Calculated properties

According to PBEsol ΔSCF on r2SCAN+rVV10 geometries, a Zr atom (in C12H33N4Zr; bonded to 4 N, and to 2 O of the surface) of reacted Zr(NEtMe)4 (turned into C12H33N4Zr (with H from the slab, on Ga and O)) on a-InGaZnO4 with OH coverage of 6.9 nm⁻² (coverage 0.43 per nm²) (remark: not checked against measurements; one small patch, and a learned potential made the glass; the surface is metastable, as it has a lower form; other products may be lower; less sure for a transition metal in a compound) has a core-level Zr 3d5/2 binding-energy shift (relative to Zr bonded to 4 N in gaseous Zr(NEtMe)4) of 0.15 eV.
According to transition-state theory with Eckart tunneling on PBE0-D3(BJ)//ωB97X-D3(BJ), the gas-phase abstraction Rh(C2H4)2(acac) + Cl → Rh(CH3C(O)CHC(CH2)O)(C2H4)2 + HCl (acac: acetylacetonate) (remark: not checked against measurements; a lower saddle may exist; the pair may be trapped as a complex) has a log₁₀[k∞(100 °C)/(cm³ molec⁻¹ s⁻¹)] of -9.4, a log₁₀[k∞(200 °C)/(cm³ molec⁻¹ s⁻¹)] of -9.4, a log₁₀[k∞(300 °C)/(cm³ molec⁻¹ s⁻¹)] of -9.4 and a log₁₀[k∞(400 °C)/(cm³ molec⁻¹ s⁻¹)] of -9.4.
At the PBEsol on HSE06 geometries level, the complex formed by a substitutional strontium impurity at the lanthanum site and a substitutional yttrium impurity at the lanthanum site in hexagonal lanthana (P-3m1, #164) (charge 0, spin 1/2, about C1 symmetry, nucleus: La with 7 O at 2.32 to 2.79 Å, 4.77 Å from the atom with the most spin) (remark: a lower, rearranged state exists; the isotropic part lacks core polarization) shows an A_iso(¹³⁹La) of -1.34 MHz and a ¹³⁹La dipolar hyperfine term A_dip (A∥ = A_iso + 2A_dip) of 6.62 MHz.
At the r2SCAN on HSE06 geometries level, the complex formed by a substitutional yttrium impurity at the hafnium site and a substitutional yttrium impurity at the hafnium site in monoclinic hafnia (charge -1, spin 1/2, about C1 symmetry, nucleus: Hf with 7 O at 2.05 to 2.21 Å, 2.09 Å from the atom with the most spin) (remark: a lower, rearranged state exists) shows a ∫(ρ↑ − ρ↓) dV over the atom's Voronoi cell of -0.017 electrons.
At the DD-r2SCAN level, a substitutional sodium impurity at the gallium site in ZB gallium(III) arsenide (net spin 0 μB at charge 0 and 1 μB at charge -1) (remark: the spin is unsure; may be a broken-symmetry spin state; such values missed their lab check) shows a vertical photoluminescence energy for electron capture at charge 0 of 0.95 eV and a vertical optical ionization energy, hole to the valence band, initial charge state 0 of 0.39 eV.
According to DFT-PBEsol, polar orthorhombic (Pca21) HfO2 with Ba on 3.12% of the cation sites and Mo on 3.12% of the cation sites (stress-free, one quasi-random Hf30BaMoO64 cell, uniform polarization reversal with the polar and spacer layers swapping roles) (remark: not checked against measurements) has an E_reversed − E_initial (dopants fixed in place) of 1.5 meV per formula unit and a spontaneous polarization Ps (half the switched charge along c) of 52.9 μC/cm2.
At the PBEsol on HSE06 geometries level, an iridium interstitial defect in β-silicon nitride (charge 0, spin 1/2, about C1 symmetry, nucleus: Si with 4 N at 1.73 to 1.75 Å, 3.18 Å from the atom with the most spin) shows a ∫(ρ↑ − ρ↓) dV over the atom's Voronoi cell of 0.001 electrons.
At the rev-vdW-DF2 level, an ordered monolayer of the aminosilane C16H34F3NSi (O-H* + R-SiMe2(NMe2) → O-SiMe2R* + HNMe2, R = 12,12,12-trifluorododecyl) on 4H-SiC(0001), with one OH on each top Si atom (2.44 molecules per nm², 1 per cell) (remark: this kind of calculation missed its lab check; on the hexagonally stacked one of this polytype's two terraces; such tilts were far too large) shows an off-normal tilt of the molecular chains of 62 degrees.
According to HSE06 ΔSCF, an In atom (bonded to 5 O at 2.06 to 2.22 Å and 1 Cl at 2.45 Å; bonded to the added Cl; 4.0 Å into the bixbyite In2O3 from the interface) at an O vacancy with added Cl (charge +1; 2.5 Å into the bixbyite In2O3 from the interface) in a stack of a-Al2O3 on bixbyite-type In2O3(001) (remark: atoms' shifts narrowly missed their lab check; one small model of the interface; includes a wider rearrangement of the stack) has an In 3d chemical shift relative to the same atom in the absence of the defect of 0.51 eV.
At the ωB97M-V//ωB97X-D3(BJ) level, the gas-phase dissociation Zr(NMe2)2(OH)2⁺ → Zr(NMe2)(OH)2 + NMe2⁺ (rearranged) (remark: not checked against measurements) shows a dissociation energy at 0 K of 2.37 eV.
According to rev-vdW-DF2, HN(CH3)2 adsorbed on Al-terminated D023-ZrAl3(110) (remark: this method missed its lab check) has an Ead (negative = bound) of -1.24 eV and a ΔE_form with CH4, NH3 and H2 gases as the energy reference of 0.65 eV.
At the hybrid DFT (HSE06) level, the complex formed by a substitutional iron impurity at the scandium site and a scandium vacancy defect in cubic scandia (in the lowest form on its migration path) (remark: a rival form or path lies close; the supercell may bias an open shell's anisotropy; not checked against measurements) shows a minimum principal component of the elastic dipole tensor, charge state -3, Fermi level at the valence band maximum (positive for expansion) of 4.7 eV, an intermediate principal value of the force dipole tensor (elastic dipole, positive for dilation of the crystal) in the -3 charge state, EF at the valence band top of 5.8 eV and a largest principal elastic dipole component, q = -3, Fermi level referenced to and set at the VBM (positive sign for lattice dilation) of 12.9 eV.
At the DFT (r2SCAN) level, the 12 O atoms (those within 4 Å of the defect) at an O vacancy (charge 0; the missing O was bonded to 2 Ga and 1 Zn; nearest metals Zn at 1.6 Å, Ga at 1.7 Å, Ga at 2.3 Å, Ga at 2.8 Å and Zn at 3.7 Å) in amorphous In-Ga-Zn oxide (In:Ga:Zn = 1:2:1) (remark: not checked against measurements; a learned potential made the glass) shows an average O 1s XPS binding-energy shift (initial-state approximation, referenced to the same atoms without the defect) of -0.03 eV.
According to rev-vdW-DF2, the band of the symmetric Ge-Si stretch of Si bonded to two Ge (one mode per cell) at the reacting site after the step SiH2* → Si* + H2(g) (bridging the two atoms of one dimer (Ge and Ge)) on otherwise H-covered Si(001)-2×1, with its top layer of Ge (2.4 nm² cell) (remark: the product may have lower forms) has an average interatomic distance in the bonds that stretch of 2.360 Å.
At the HSE06 on r2SCAN+rVV10 geometries level, polar orthorhombic (Pca21) ZrO2 with Y on 3.12% of the cation sites and Cl on 1.56% of the anion sites (stress-free, one quasi-random Zr31YO63Cl cell) (remark: not checked against measurements) shows a calculated bandgap energy (counting any defect levels) of 5.4 eV.
At the hybrid DFT (HSE06) level, Ge on Zr's site next to a vacancy of O in monoclinic ZrO2 (P21/c) (charge +1, spin 1/2, on the O site with 3 Zr at a mean 2.09 Å, about C1 symmetry, nucleus: O with 3 Zr at 2.10 to 2.20 Å, 2.45 Å from the atom with the most spin) (remark: this charge is never the stable one; the sign means little, as η is near 1) shows a ¹⁷O nuclear quadrupole coupling e²Qq/h of 0.27 MHz and a quadrupole asymmetry parameter of 0.95.